DFT results

InAl$_{5}$As$_{4}$Bi$_{2}$ in P3m1 by GGA-PBEsol -> V/N 26.4 Å³/atom
Mg3Y2Co2 in Cmmm by PET-OMat-S (machine-learned potential) -> V/N 21.7 Å³/atom
Si$_{5}$C in P2/m by Tersoff (force field) -> V/N 16.1 Å³/atom
Hg2CuTi-type Mn$_{2}$CoGe, -2.25% (001) biaxial strain by SevenNet-0 (machine-learned potential) -> V/N 11.7 Å³/atom